Simulation summary

Task: estimate the r2SCAN+rVV10 result for In4As2Se9 (P31m).
Answer: volume per atom 25 Å³ per atom

Q: What does r2SCAN, from the Fermi surface give for HfZnAl2 (P4/mmm)?
A: The average plasma frequency is 5.86 eV.

Task: estimate the r²SCAN result for CsK3ZnO3 (Cc).
Answer: bulk modulus K 33 GPa

Task: estimate the HSE06+D3 result for S14 Se10 Te6 W15 (P-6).
Answer: calculated bandgap 1.0 eV

Task: estimate the r2SCAN+rVV10 result for the (130) surface of BaSrMgP2 (Cmc21).
Answer: ionization potential 3.4 eV

Q: What does r2SCAN+U give for Ga2 Ge2 Ni2 O9 (P-3c1)?
A: The shear modulus of elasticity is 106 GPa and the Young's modulus is 276 GPa.

Q: What does HSE give for Al1 Be1 P1 Te1 (R3m)?
A: The ΔHf is -0.6 eV per atom.

Q: What does Boltzmann equation in r2SCAN give for Al2 Au1 K1 Te4 (I4_1/acd) (temperature: 300)?
A: The isotropic average of the lattice thermal conductivity tensor at 300 K (Boltzmann transport, r2SCAN meta-GGA) is 0.30 W/(m K), the worst-direction phonon thermal conductivity kph at 300 K (Boltzmann transport, r2SCAN) is 0.27 W/(m K), the κph anisotropy ratio (max/min, 300 K, r2SCAN-BTE) is 1.41, the r2SCAN average phonon linewidth-to-frequency ratio at 300 K is 7.3 % and the wave-like tunneling fraction of the lattice thermal conductivity at 300 K calculated with r2SCAN is 61 %.